| compound | space group | system | theory | remark | ΔH_f [eV/atom] | experiment |
|---|---|---|---|---|---|---|
| Ga5AlN3As3 | P3m1 | - | BEEF-vdW | - | -0.12 | - |
| ZnHg2PbSe4 | R3m | - | PET-OMAD-S (machine-learned potential) | - | -0.31 | - |
| HfFe4Cu | F-43m | - | HSE | - | 0.05 | - |
| Fe2WCSn | P4/mmm | - | GGA-PBEsol | - | 0.11 | - |
| PdTa | Pm-3m | - | LDA | - | -0.04 | - |
| FeSc2CaO6 | R-3 | - | WC | doubtful: it includes the strain energy of another functional's geometry | -2.69 | - |
| Ir7Y4Ge6 | Im-3m | - | PET-OMAD-S (machine-learned potential) | - | -0.90 | - |
| RhHf3 | Pm-3n | - | LDA | - | -0.34 | - |
| RhMo2S2Se4 | P3m1 | - | HSE | doubtful: it includes the strain energy of another functional's geometry | -0.48 | - |
| La2Mg2Sb2As | I4/mmm | - | r²SCAN+D3(BJ)-ATM | - | -0.98 | - |
| CoTiGe | P63/mmc | - | GGA-PBEsol | - | -0.62 | - |
| CuGaS2 | R-3m | - | GGA-PBEsol | - | -0.41 | - |
| WFeS2Se2 | C2/m | - | LDA | doubtful: it includes the strain energy of another functional's geometry | -0.38 | - |
| Ni3FeBa2P8 | P-4m2 | - | r²SCAN | - | -0.70 | - |
| Ga2SiSe | Aem2 | - | vdW-DF-cx | - | -0.23 | - |
| Na2BaNb2O7 | I4/mmm | - | GGA-PBEsol | - | -2.68 | - |
| CuSnSb | F-43m | - | PET-OMAD-S (machine-learned potential) | - | 0.04 | - |
| ordered Zn1.5Cd0.5SnO3 | P4mm | - | MACE-MPA-0 (machine-learned potential) | doubtful: it includes the strain energy of another functional's geometry | -1.14 | - |
| Ag2ZnSiS2Te2 | Cm | - | SG4 | doubtful: it includes the strain energy of another functional's geometry | -0.21 | - |
| In2GaAl2BAs6 | P1 | P1 order with 60% unlike pairs | GGA-PBEsol | - | -0.15 | - |
| VBr3 | C2/m | spins ferromagnetic | HSE06+D3(BJ) | - | -1.45 | VBr3 (R-3): formation enthalpy = -107 kcal/mol (298 K) |
| BiInSe2 | C2/c | - | r²SCAN | - | -0.42 | - |
| Sn2MgCaO6 | Pmn21 | - | HSE | doubtful: it includes the strain energy of another functional's geometry | -2.20 | - |
| AlZr5C2 | P-6m2 | - | HSE | doubtful: it includes the strain energy of another functional's geometry | -0.67 | - |